Simulation summary

The 155Gd Mössbauer spectrum of Gd5Sn4 (Pnma) was studied in r2SCAN meta-GGA, where its average isomer shift relative to the SmPd3 source equals 0.49 mm/s. Within r2SCAN meta-GGA, the 155Gd Mössbauer spectrum of Ba2Gd2O5 (P4mm) is found to have an average isomer shift relative to the SmPd3 source of 0.39 mm/s. Within r2SCAN meta-GGA, the 155Gd Mössbauer spectrum of Gd5Sn3 (P63/mcm) is found to have an average isomer shift relative to the SmPd3 source of 0.42 mm/s. Within r2SCAN meta-GGA, the 155Gd Mössbauer spectrum of GdIrGe2 (Immm) is found to have an average isomer shift relative to the SmPd3 source of 0.57 mm/s. The 155Gd Mössbauer spectrum of Gd2W4O15 (P-1) was studied in r2SCAN meta-GGA, where its average isomer shift relative to the SmPd3 source equals 0.59 mm/s. Within r²SCAN+rVV10, the 155Gd Mössbauer spectrum of Gd3MnI3 (P21/m) is found to have an average isomer shift relative to the SmPd3 source of 0.36 mm/s. Within r2SCAN meta-GGA, the 155Gd Mössbauer spectrum of Tl2Gd3Cu5S8 (Cm) is found to have an average isomer shift relative to the SmPd3 source of 0.54 mm/s. Within r²SCAN+rVV10, the 155Gd Mössbauer spectrum of Gd2H2I3Cl (P3m1) is found to have an average isomer shift relative to the SmPd3 source of 0.63 mm/s. The 155Gd Mössbauer spectrum of GdNi4B (P6/mmm) was studied in r2SCAN meta-GGA, where its average isomer shift relative to the SmPd3 source equals 0.20 mm/s. Within r²SCAN+rVV10, the 155Gd Mössbauer spectrum of BaGd2Te4 (Pnma) is found to have an average isomer shift relative to the SmPd3 source of 0.52 mm/s. Within r2SCAN meta-GGA, the 155Gd Mössbauer spectrum of Gd2CuSi3 (Fmmm) is found to have an average isomer shift relative to the SmPd3 source of 0.58 mm/s. Within r2SCAN meta-GGA, the 155Gd Mössbauer spectrum of Gd4Ni6Al23 (C2/m) is found to have an average isomer shift relative to the SmPd3 source of 0.51 mm/s. Within r2SCAN meta-GGA, the 155Gd Mössbauer spectrum of Gd3Ni8Al (P63/mmc) is found to have an average isomer shift relative to the SmPd3 source of 0.10 mm/s. The 155Gd Mössbauer spectrum of Gd4Zn3Si5 (Pmm2) was studied in r2SCAN meta-GGA, where its average isomer shift relative to the SmPd3 source equals 0.60 mm/s. The 155Gd Mössbauer spectrum of Gd10C4Cl17 (P-1) was studied in r²SCAN+rVV10, where its average isomer shift relative to the SmPd3 source equals 0.60 mm/s. Within r2SCAN meta-GGA, the 155Gd Mössbauer spectrum of Gd2AuGe (Amm2) is found to have an average isomer shift relative to the SmPd3 source of 0.38 mm/s. The 155Gd Mössbauer spectrum of Gd2IrO6 (P212121) was studied in r2SCAN meta-GGA, where its average isomer shift relative to the SmPd3 source equals 0.53 mm/s. Within r2SCAN meta-GGA, the 155Gd Mössbauer spectrum of Gd3Ni19B10 (C2/m) is found to have an average isomer shift relative to the SmPd3 source of 0.29 mm/s. Within r2SCAN meta-GGA, the 155Gd Mössbauer spectrum of Gd4VO4Se4 (C2/m) is found to have an average isomer shift relative to the SmPd3 source of 0.54 mm/s. The 155Gd Mössbauer spectrum of Gd3NbO7 (Cmcm) was studied in r2SCAN meta-GGA, where its average isomer shift relative to the SmPd3 source equals 0.56 mm/s. The 155Gd Mössbauer spectrum of Gd6MnSi2S14 (P3) was studied in r2SCAN meta-GGA, where its average isomer shift relative to the SmPd3 source equals 0.60 mm/s. The 155Gd Mössbauer spectrum of Gd5Pt2In4 (Pbam) was studied in r2SCAN meta-GGA, where its average isomer shift relative to the SmPd3 source equals 0.34 mm/s. The 155Gd Mössbauer spectrum of Ba2CaCeGd2Cu2Ti2O14 (P4mm) was studied in r2SCAN meta-GGA, where its average isomer shift relative to the SmPd3 source equals 0.60 mm/s. Within r2SCAN meta-GGA, the 155Gd Mössbauer spectrum of Gd3ONTe2 (Pnma) is found to have an average isomer shift relative to the SmPd3 source of 0.50 mm/s.